Calculated properties

crystal  case  theory  d_TS(Co–C), reacting atoms [Å]  d_TS(Co–Ru), reacting atoms [Å]  d_TS(C–Ru), reacting atoms [Å]
clean ruthenium (0001) surface  reaction CoCp(CO)2 → Co(C5H5)(CO)* + CO* (CoCp(CO)2 = dicarbonyl(cyclopentadienyl)cobalt) at a full inhibitor layer of aniline (bound by aniline → C6H6N* + ½ H2; 1.9 per nm²), less one molecule per cell,, 1.57 nm² cell  r2SCAN+rVV10  2.13  2.64  1.90